First-principles data

PBEsol ΔSCF on r2SCAN+rVV10 geometries run on clean (100)-oriented TiN surface, surface Ti atom (bonded to 5 N, and to Cl of the adsorbate; 0.1 Å above the adsorbate-free surface's top heavy atom) beside reacted ClF3 (split into Cl (on Ti) and 3 × F (on Ti)), coverage 0.86 per nm² (remark: its lab check passed, but had no case like this; its calibration, in a metal, may not carry over; other products may be lower) finished: binding energy of the Ti 2p3/2 photoemission line (zero at the Fermi level, calibrated using one measured line) = 455.32 eV
r2SCAN ΔSCF on r2SCAN+rVV10 geometries run on pristine C54 TiSi2(001), surface Ti atom (bonded to 8 Si, and to O of the adsorbate; level with the adsorbate-free surface's top heavy atom; one of 2 alike) beside intact adsorbed EtCOOH, coverage 0.64 per nm² (remark: its lab check passed, but had no case like this; the thin slab distorts; the surface is metastable, as it has a lower form; its calibration, in a metal, may not carry over; a bond of the surface opens) finished: binding energy of the Ti 2p3/2 photoemission line (zero at the Fermi level, calibrated using one measured line) = 453.91 eV